{"formula": "HgCd2SeS2", "sg": "Imm2, no. 44", "xc": "HSE06", "computed lowest direct bandgap [eV]": 1.19}
{"formula": "ordered SbBr2.5Cl0.5", "sg": "P1, no. 1", "xc": "DD-RSH-CAM with spin-orbit coupling", "computed DD-RSH-CAM minimum direct gap minus fundamental gap [eV]": 0.00}